Within r2SCAN+rVV10, the (100) face of ordered Ge₀.₂₅Si₀.₇₅C (space group #31) is found to have a γ_surf of 2.95 J/m^2. Within r2SCAN, BePd₄₄Fe₁₅ (space group #83) is found to have a V/N of 14.3 A^3/atom. Within r2SCAN+rVV10, NH₄Cd₂F₅ (space group #11) is found to have a crystallographic density D_x of 4.67 g/cc and a cohesive energy of 3.49 eV atom⁻¹. The (010) face of GaCsTe₂ (space group #15) was studied in r2SCAN, where its ionization potential equals 4.51 eV. ScCaBO₄ (space group #62) was studied in r2SCAN, where its G equals 73 GPa and its Young's modulus equals 185 GPa. MnIrGa2 (space group I4/mmm) was studied in r2SCAN, where its B_0 equals 156 GPa. Mo₂FeKO₈ (space group #164) (element: O) was studied in r2SCAN+U, where its formation energy of a surface O vacancy equals 3.25 eV. SnPbAu₆ (space group #129) was studied in PBEsol, where its V/N equals 19.7 A^3/atom. Within r2SCAN, the (001) face of ZnCoFe₆ (space group #123) is found to have a γ_surf of 1.74 J/m^2. Within r2SCAN+rVV10, La3AsTe3 (space group I4132) is found to have a formation energy from the elements of -1.78 eV atom⁻¹. Ca₃O₅C (space group #62) was studied in r2SCAN, where its B_0 equals 110 GPa. The (101̄0) face of Hf₃ScN₄ (space group #164) was studied in the study of adsorption in HSE06 (starting from r2SCAN's structures), where its DFT-HSE06 adsorption energy of atomic hydrogen equals -1.05 eV, its DFT-HSE06 adsorption energy of atomic nitrogen equals -0.58 eV and its difference in adsorption energies (H minus N) at the HSE06 level equals -0.47 eV. CuGa2O3(OH) (space group P1) was studied in r2SCAN+D4, where its magnetic moment per atom equals 0.00 μ_B/atom. Within r2SCAN, the (0001) surface of KGa9Sn2O16 (space group R-3m) is found to have an ionization potential of 4.66 eV. Within r2SCAN+rVV10, Ga₁₃Co₃Cs₂ (space group #51) is found to have a B_0 of 56 GPa. Within r2SCAN, Sn₅As₆ (space group #166) is found to have a crystallographic density D_x of 6.51 g/cc, a decomposition energy ΔE_d (compound minus competing phases) of 55 meV/atom, a cohesive energy of 3.06 eV atom⁻¹ and a N(E_F) of 0.39 per eV per atom. Mg₂CaAsP (space group #13) was studied in r2SCAN, without spin-orbit coupling, over all directions, where its effective mass of electrons equals 0.43 m₀. Within r2SCAN, HgNb₂Ti₄B₁₀O₂ (space group #187) is found to have a V/N of 10.1 A^3/atom. The (2-1-16) surface of CaY8PtTe8 (space group R-3) was studied in r2SCAN (remark: on (2−1−16)), where its r2SCAN H₂(g) dissociative chemisorption barrier equals 0 eV. Within r2SCAN, Hᵢ in GaNi₂Si₃ (space group #132) (remark: in a cell of 12 atoms) is found to have a H–host binding energy for a single guest atom of -1.35 eV and a volume change on inserting one H atom of 4.3 Å³. MgThSbN (space group #129) was studied in r2SCAN, where its B_0 equals 71 GPa. TaW3B4 (space group Pm) was studied in PBEsol, where its magnetic moment per atom equals 0.00 μ_B/atom. NbTeSe (space group #11) was studied in rev-vdW-DF2, where its calculated E_gap equals 0.00 eV. Within r2SCAN, Pb₂GaHf₄NaN₂ (space group #194) is found to have a crystallographic density D_x of 11.35 g/cc, a decomposition energy ΔE_d (compound minus competing phases) of 94 meV/atom, a cohesive energy of 5.37 eV atom⁻¹ and a N(E_F) of 0.29 per eV per atom. Within r2SCAN, Ag₅La (space group #191) is found to have a V/N of 21.2 A^3/atom. Within r2SCAN+rVV10, InMgAsTe (space group #160) is found to have a G of 19 GPa and a Young's modulus of 49 GPa. Pb₂O₃ (space group #14) was studied in r2SCAN, where its average surface energy γ_avg of the Wulff particle equals 0.52 J/m^2, its fraction of the Wulff shape covered by the predominant {hkl} family equals 35 %, its equilibrium crystal shape (ECS) flatness equals 1.12, its crystal elongation from the Wulff construction equals 1.34, its equilibrium crystal shape (ECS) sphericity Ψ equals 0.88 and its 5 nm particle formation energy equals -1.027 eV atom⁻¹. Pd₇CdBrF₁₅ (space group #146) was studied in r2SCAN0, where its calculated E_gap equals 3.81 eV. Within r2SCAN+U, neutral V_Fe in Fe₂MgO₃ (space group #15) is found to have a change in net spin moment caused by a single vacancy of 4 μ_B. Hf₂Zr₂C₃Bi₂ (space group #164) was studied in r2SCAN, where its magnetic moment per atom equals 0.00 μ_B/atom. Ra3SiO (space group Pnma) was studied in r2SCAN+rVV10, where its G equals 20 GPa and its Young's modulus equals 51 GPa. CuSi₂P₃ (space group #36) was studied in r2SCAN, where its crystallographic density D_x equals 3.30 g/cc, its decomposition energy ΔE_d (compound minus competing phases) equals 9 meV/atom and its cohesive energy equals 4.17 eV atom⁻¹.